{"compound": "GaCuMn", "space_group": "P6₃/mmc", "system": "copper-site iron, 1 in 12", "method": "DFT-r2SCAN", "average DOS within approximately ±0.4 eV of the Fermi level [states/eV per atom]": 0.486, "electron spin polarization in an energy window around E_F [%]": -36.67, "largest atomic spin magnetic moment [Bohr magnetons]": 3.424}
{"compound": "CoZr₂S₄", "space_group": "Cm", "system": "(010) surface, 7.2 Å film", "method": "DFT-HSE06", "remark": "doubtful: it includes the strain energy of another functional's geometry", "surface energy γ [J/m²]": 0.68}